Computed values

Q: What does r²SCAN+rVV10 on rescaled rev-vdW-DF2 geometries give for the Br_Co defect 2.1 Å beneath the Al/Co-terminated (110) surface of CoAl (Br moves off-site on relaxation) (remark: the same calculation in rev-vdW-DF2 missed its lab check on pure metals; the slab may have a lower magnetic state; metastable, as a structure with a displaced host atom lies over 1 eV lower)?
A: The substitutional defect formation energy E_f (Br source: gaseous HBr − ½ H₂, Co sink: ferromagnetic solid Co) is 4.58 eV and the solute segregation energy (zero at the corresponding site 4.1 Å deep, negative where this site is more stable) is -1.69 eV.

Task: estimate the r²SCAN+rVV10 on rescaled rev-vdW-DF2 geometries result for I in place of one Rh atom 0.5 Å below the Si-terminated MnP-type RhSi(011) surface (axes b < a < c, I relaxes off the site) (remark: the same calculation in rev-vdW-DF2 missed its lab check on pure metals).
Answer: substitutional formation energy E_f (μ_I from gaseous HI minus 1/2 H₂, μ_Rh from bulk solid Rh) 0.68 eV

Task: estimate the rev-vdW-DF2 result for Sb in place of one Cu atom 2.1 Å below the Cu(111) surface (remark: this method missed its lab check on pure metals).
Answer: formation energy of substitutional Sb at the Cu site relative to SbH₃(g) − 3/2 H₂(g) and Cu(s) -0.72 eV and solute segregation energy (zero at the corresponding site 4.1 Å deep, negative where this site is more stable) 0.01 eV

Q: What does BEEF-vdW on rescaled rev-vdW-DF2 geometries give for Ta in place of one Zr atom 1.1 Å below the Si-terminated ZrSi2(021) surface (axes c < a < b) (remark: the same calculation in rev-vdW-DF2 missed its lab check on pure metals)?
A: The substitution energy of Ta for Zr relative to bulk Ta and bulk Zr is 0.89 eV and the solute segregation energy (zero at the corresponding site 4.6 Å deep, negative where this site is more stable) is -0.12 eV.

Task: estimate the RPBE on rescaled rev-vdW-DF2 geometries result for Rh in place of one Ni atom 0.2 Å below the Al/Ni-terminated NiAl(110) surface (remark: the same calculation in rev-vdW-DF2 missed its lab check on pure metals).
Answer: substitution energy of Rh for Ni relative to solid Rh and ferromagnetic bulk Ni -0.78 eV and solute segregation energy (zero at the corresponding site 4.2 Å deep, negative where this site is more stable) -0.11 eV

Q: What does rev-vdW-DF2 give for one nitrogen atom incorporated on the cobalt sublattice of CoSi at 0.9 Å below the Co/Si-terminated (100) face (N moves off-site on relaxation) (remark: this method missed its lab check on pure metals; the clean slab may be magnetic; metastable, as the impurity lies over 1 eV lower away from the site)?
A: The N_Co defect formation energy with chemical potentials from gas-phase NH₃ minus 3/2 H₂ for N and the ferromagnetic elemental solid for Co is 2.83 eV.

Task: estimate the BEEF-vdW on rescaled rev-vdW-DF2 geometries result for the Si-terminated PtSi(011) surface with one Si atom at 1.9 Å depth replaced by W (lattice parameters b < a < c) (remark: the same calculation in rev-vdW-DF2 missed its lab check on pure metals).
Answer: substitution energy of W for Si relative to bulk W and bulk Si 2.93 eV and solute segregation energy (zero at the corresponding site 5.1 Å deep, negative where this site is more stable) -0.60 eV

Task: estimate the RPBE on rescaled rev-vdW-DF2 geometries result for B in place of one Si atom 0.6 Å below the Si-terminated hexagonal MoSi2(10-11) surface (remark: the same calculation in rev-vdW-DF2 missed its lab check on pure metals).
Answer: formation energy of substitutional B at the Si site relative to BH₃(g) − 3/2 H₂(g) and Si(s) 0.44 eV and solute segregation energy (zero at the corresponding site 4.5 Å deep, negative where this site is more stable) -0.18 eV

Q: What does rev-vdW-DF2 give for the Al-terminated Al₃Ta(110) surface with one Al atom at 4.0 Å depth replaced by Ga (remark: this method missed its lab check on pure metals)?
A: The formation energy of substitutional Ga at the Al site relative to GaH₃(g) − 3/2 H₂(g) and Al(s) is -1.44 eV.

Q: What does RPBE on rescaled rev-vdW-DF2 geometries give for a single Rh-for-Ru substitution 4.3 Å under the terminating Al plane of RuAl(100) (remark: the same calculation in rev-vdW-DF2 missed its lab check on pure metals)?
A: The substitution energy of Rh for Ru relative to bulk Rh and bulk Ru is -1.01 eV.

Task: estimate the BEEF-vdW on rescaled rev-vdW-DF2 geometries result for a single silver solute atom on a substitutional site 2.2 Å below the (111) surface of rhodium (remark: the same calculation in rev-vdW-DF2 missed its lab check on pure metals).
Answer: substitution energy of Ag for Rh relative to bulk Ag and bulk Rh 1.11 eV and solute segregation energy (zero at the corresponding site 4.3 Å deep, negative where this site is more stable) -0.09 eV

Q: What does RPBE on rescaled rev-vdW-DF2 geometries give for I-substituted Pt(111) (one host atom replaced in the top layer) (I moves off-site on relaxation) (remark: the same calculation in rev-vdW-DF2 missed its lab check on pure metals)?
A: The substitutional formation energy E_f (μ_I from gaseous HI minus 1/2 H₂, μ_Pt from bulk solid Pt) is -0.45 eV and the solute segregation energy (zero at the corresponding site 4.6 Å deep, negative where this site is more stable) is -3.03 eV.

Task: estimate the r²SCAN+rVV10 on rescaled rev-vdW-DF2 geometries result for a single cobalt solute atom on a substitutional site 2.1 Å below the (0001) surface of ruthenium (remark: the same calculation in rev-vdW-DF2 missed its lab check on pure metals; its moment differs between functionals, so its structure may too).
Answer: formation energy of substitutional Co with respect to elemental solid Ru and ferromagnetic bulk Co 0.50 eV

Q: What does r²SCAN+rVV10 on rescaled rev-vdW-DF2 geometries give for P in place of one Ni atom in the top plane of the ferromagnetic Ni(100) surface (remark: the same calculation in rev-vdW-DF2 missed its lab check on pure metals)?
A: The P_Ni defect formation energy with chemical potentials from gas-phase PH₃ minus 3/2 H₂ for P and the ferromagnetic elemental solid for Ni is -2.12 eV and the solute segregation energy (zero at the corresponding site 5.2 Å deep, negative where this site is more stable) is -1.00 eV.

Q: What does r²SCAN+rVV10 on rescaled rev-vdW-DF2 geometries give for Al in place of one Si atom 5.1 Å below the Si-terminated C49-TiSi2(021) surface (axes a < c < b) (remark: the same calculation in rev-vdW-DF2 missed its lab check on pure metals; the real surface would probably be partly covered by its own adatoms)?
A: The substitution energy of Al for Si relative to bulk Al and bulk Si is 0.14 eV.

Task: estimate the r²SCAN+rVV10 on rescaled rev-vdW-DF2 geometries result for a single C-for-Nb substitution 1.2 Å under the terminating Si plane of NbSi₂(101̄2) (C moves off-site on relaxation) (remark: the same calculation in rev-vdW-DF2 missed its lab check on pure metals; metastable, as the impurity lies over 1 eV lower away from the site).
Answer: ΔEf(C_Nb) vs. CH₄(g) − 2 H₂(g) and solid Nb 6.29 eV and solute segregation energy (zero at the corresponding site 4.1 Å deep, negative where this site is more stable) -1.12 eV

Task: estimate the r²SCAN+rVV10 on rescaled rev-vdW-DF2 geometries result for H in place of one Si atom 2.5 Å below the Ni/Si-terminated NiSi(111) surface (axes b < a < c, H sits at the side of the vacancy, whose formation is included) (remark: the same calculation in rev-vdW-DF2 missed its lab check on pure metals).
Answer: substitution energy (H taken from gaseous ½ H2, Si returned to solid Si) 1.84 eV and solute segregation energy (zero at the corresponding site 4.9 Å deep, negative where this site is more stable) 0.22 eV

Task: estimate the RPBE on rescaled rev-vdW-DF2 geometries result for Br in place of one Co atom 3.8 Å below the Co/Si-terminated CoSi2(110) surface (remark: the same calculation in rev-vdW-DF2 missed its lab check on pure metals).
Answer: substitutional defect formation energy E_f (Br source: gaseous HBr − ½ H₂, Co sink: ferromagnetic solid Co) 4.57 eV

Task: estimate the r²SCAN+rVV10 on rescaled rev-vdW-DF2 geometries result for Zn in place of one Mo atom 1.4 Å below the Mo(100) surface (remark: the same calculation in rev-vdW-DF2 missed its lab check on pure metals).
Answer: substitution energy of Zn for Mo relative to bulk Zn and bulk Mo 0.99 eV and solute segregation energy (zero at the corresponding site 4.6 Å deep, negative where this site is more stable) 0.11 eV

Q: What does rev-vdW-DF2 give for Sb substituting for one Ir atom 2.2 Å beneath the stepped Ir(211) surface (remark: this method missed its lab check on pure metals)?
A: The formation energy of substitutional Sb at the Ir site relative to SbH₃(g) − 3/2 H₂(g) and Ir(s) is -0.42 eV and the solute segregation energy (zero at the corresponding site 4.6 Å deep, negative where this site is more stable) is -0.40 eV.

Q: What does RPBE on rescaled rev-vdW-DF2 geometries give for C in place of one Ni atom 0.7 Å below the Ni-terminated δ-Ni2Si(100) surface (axes b < a < c, C relaxes off the site) (remark: the same calculation in rev-vdW-DF2 missed its lab check on pure metals; the clean slab may be magnetic)?
A: The substitutional formation energy (C from CH₄(g) − 2 H₂(g), Ni to ferromagnetic solid Ni) is 4.00 eV.

Q: What does r²SCAN+rVV10 on rescaled rev-vdW-DF2 geometries give for Ge in place of one Si atom in the top plane of the Ru/Si-terminated CsCl-type RuSi(110) surface (remark: the same calculation in rev-vdW-DF2 missed its lab check on pure metals)?
A: The substitution energy of Ge for Si relative to bulk Ge and bulk Si is 0.10 eV and the solute segregation energy (zero at the corresponding site 4.2 Å deep, negative where this site is more stable) is -0.90 eV.

Task: estimate the r²SCAN+rVV10 on rescaled rev-vdW-DF2 geometries result for Cl in place of one Si atom 2.5 Å below the Si-terminated tetragonal WSi2(112) surface (remark: the same calculation in rev-vdW-DF2 missed its lab check on pure metals; metastable, as a structure with a displaced host atom lies over 1 eV lower).
Answer: substitutional formation energy E_f (μ_Cl from gaseous HCl minus 1/2 H₂, μ_Si from bulk solid Si) 4.22 eV and solute segregation energy (zero at the corresponding site 4.4 Å deep, negative where this site is more stable) -0.07 eV

Q: What does RPBE on rescaled rev-vdW-DF2 geometries give for the γ-TiAl(110) slab with one Br-for-Al substitution 5.5 Å from its Al-terminated surface (Miller indices refer to the four-atom cell) (remark: the same calculation in rev-vdW-DF2 missed its lab check on pure metals)?
A: The substitutional formation energy E_f (μ_Br from gaseous HBr minus 1/2 H₂, μ_Al from bulk solid Al) is 3.11 eV.